First-principles data

## CsKZn2As2 [P-3m1]
PET-MAD-S 1.6 (machine-learned potential) results
volume per atom: 28.4 Å3/atom

## Ba₂GaOSr [#123]
DFT (PBEsol) results
volume per atom: 29.1 Å3/atom